crystal, space group, case, method, result, lab value
C29H23OP, "Cc, #9", at a pressure of 0.5 GPa, HSE06+D3(BJ), theoretical smallest direct gap 4.440 eV, -
Sc2Se3, Fddd, "+3% uniaxial strain along [001], other dimensions held", HSE06, theoretical smallest direct gap 1.526 eV, unstrained Sc2Se3 (Fddd): band gap = 2.13 eV
CdHgS2, "Pna2_1, #33", -, HSE06, theoretical smallest direct gap 1.289 eV; hole mass (harmonic mean over directions) 0.311 m_e, -
carbon ditelluride (CTe2), "P4_2/mnm, #136", -, M06-SX, theoretical smallest direct gap 1.825 eV, -
Sn3O4, P21/c, -, HSE06, theoretical smallest direct gap 2.777 eV, -
Ba2YAgO4, "P4/mmm, #123", -, LDA, theoretical smallest direct gap 2.001 eV, -
pyrochlore calcium pyrotantalate, -, uniaxially strained by +0.5% along [110], HSE06, "theoretical smallest direct gap 3.761 eV; energy relative to the unstrained cell 0.221 meV/atom; uniaxial stress, positive in tension 1.338 GPa", -
Cs2PoI6, "Fm-3m, #225", -, DD-RSH-CAM, theoretical smallest direct gap 3.282 eV, -
C5H5BO4, P21/c, -, r2SCAN+D3(BJ)-ATM, theoretical smallest direct gap 2.754 eV, -
YBiO2Te, "P2_1/m, #11", in the unit cell of LaBiO2Te, PBEsol, theoretical smallest direct gap 1.502 eV, -
Ba2ScBiO6, "Fm-3m, #225", -, DD-r2SCANH, theoretical smallest direct gap 4.288 eV, -
Ag5Te2Cl, "C2/m, #12", -, mTASK, theoretical smallest direct gap 2.327 eV, -
KH2OCl, "Pmma, #51", -, DD-PBE0, theoretical smallest direct gap 9.086 eV, -
C4H6N4O3S2, "P-1, #2", -, TASK, theoretical smallest direct gap 4.043 eV, -
beta-acetonitrile (MeCN), -, -, GW (G0W0 from PBEsol), theoretical smallest direct gap 10.71 eV, -
Mg3Cd2ZnSe6, "P3m1, #156", -, HSE06, theoretical smallest direct gap 2.117 eV; hole mass (harmonic mean over directions) 0.489 m_e, -
C8H7NO2, "P2_1, #4", -, GW (G0W0 from r2SCAN), theoretical smallest direct gap 4.643 eV, -
CGa4F6O, "R3m, #160", at a pressure of 1 GPa, HSE06+D3, theoretical smallest direct gap 4.226 eV, -
C7H8Se, "P2_1, #4", -, optB86b-vdW, theoretical smallest direct gap 2.978 eV, -
Hg3SbI3, "Pm, #6", -, HSE12, theoretical smallest direct gap 1.207 eV; hole mass (harmonic mean over directions) 0.157 m_e, -
BaTaNO2, "Imma, #74", -, BLYP, theoretical smallest direct gap 0.435 eV, -
ruthenium tetroxide (RuO4), "C2/c, #15", -, HSE06+D3(BJ), theoretical smallest direct gap 3.571 eV; median energy of the optical transitions 6.317 eV, -
MgBe3Ge4P8, "C2, #5", "-2.25% biaxial strain in (001), no Poisson relaxation", HSE12, theoretical smallest direct gap 1.790 eV, -
CdZn2SSe2, Imm2, -, PBEsol, theoretical smallest direct gap 1.105 eV, -